adsorbate-free Ir(111), band of the scissor of SiH2 bonded to three Ir (one mode per cell) at the reacting site before the step SiH3* → SiH2* + H* (earlier: SiH4 dissociates at its bond to H), lateral cell size 1.0 nm² / r2SCAN+rVV10 (remark: such values missed their lab check in r2SCAN+rVV10; one H had left the Si atom beforehand, which the equation doesn't show) / harm. freq. 945 cm-1 / harmonic vibrational frequency upon H-to-D isotopic substitution 683 cm-1
β-Si3N4(0001) (NH2: 6.0 nm⁻², NH: 6.0 nm⁻²), band of the wag of NH2 bonded to N (one mode per cell) at the reacting site after the step N-MoF5* + N2H4 → N-MoF4(NHNH2)* + HF (earlier: MoF6 binds at N-H and loses F as HF; one surface proton had also moved), lateral cell size 1.5 nm² / rev-vdW-DF2 (remark: such values missed their lab check in r2SCAN+rVV10; the product may have lower forms) / harm. freq. 839 cm-1
OH-terminated α-cristobalite SiO2(101) with 4.9 single Si-OH groups per nm², band of the torsion of OH bonded to Si (2 modes per cell) at the reacting site before the step Zr-O-H* + HfCl4 → Zr-O-HfCl3* + HCl (earlier: ZrCl4 binds at O-H and loses Cl as HCl, then H2O replaces the grafted group's Cl with OH, releasing HCl (three times)), lateral cell size 1.6 nm² / rev-vdW-DF2 (remark: such values missed their lab check in r2SCAN+rVV10) / intensity-weighted average harmonic wavenumber 804 cm-1
adsorbate-free Mo(110), band of the antisymmetric deformation of CH3 bonded to three Mo (2 modes per cell) at the reacting site before the step Me* + H* → CH4 (earlier: CH4 dissociates at a bond to H), lateral cell size 1.1 nm² / rev-vdW-DF2 (remark: such values missed their lab check in r2SCAN+rVV10) / intensity-weighted average harmonic wavenumber 1266 cm-1
adsorbate-free Ru(0001), gain peak (mostly the C-H stretch of CH3 bonded to N) in the infrared difference spectrum (after less before, reacting groups only, field normal to the surface, 20 cm-1 line width) of the step Ti(NMe2)4 → Ti(NMe2)3* + NMe2*, lateral cell size 1.0 nm² / r2SCAN+rVV10 (remark: such values missed their lab check in r2SCAN+rVV10; the product may have lower forms) / harm. freq. 3113 cm-1
aminated monoclinic HfO2(001) with 3.8 bridging NH2 and 3.8 bridging OH per square nanometre, band of the scissor of NH2 bonded to two Hf (2 modes per cell) at the reacting site after the step N-H* + HfCl4 → N-HfCl3* + HCl, lateral cell size 1.1 nm² / r2SCAN+rVV10 (remark: such values missed their lab check in r2SCAN+rVV10; the product may have lower forms) / intensity-weighted average harmonic wavenumber 1569 cm-1 / harmonic vibrational frequency upon H-to-D isotopic substitution 1153 cm-1